DFT results

compound; symmetry; system; method; remark; result
TiTaSi4; Amm2; (010) surface, 7.1 Å film; PBE; -; density of states within about 0.2 eV of the Fermi level 0.449 states/eV per atom
rock-salt NiO (001); -; 6.1 Å thick film; PBEsol; not the ground state; density of states within about 0.2 eV of the Fermi level 0.846 states/eV per atom
Mn2CdSi (110); P4/mmm; 3.9 Å thick film; PBEsol; -; "density of states within about 0.2 eV of the Fermi level 0.840 states/eV per atom; spin polarisation near the Fermi level -31.72 %; largest spin moment on one atom 2.942 μB"
MoP; P-6m2; (11-20) surface, 11.2 Å film; PBEsol; -; density of states within about 0.2 eV of the Fermi level 0.727 states/eV per atom